With PET-OMAD-S (machine-learned potential), we obtain for Al4HfZrC5 (R3m, #160) (at 3 gigapascals) a volume of 11.6 Å³ per atom.
Calculations on antiperovskite Cr3GaN (Pm-3m) with LDA yield a volume of 10.5 Å³ per atom.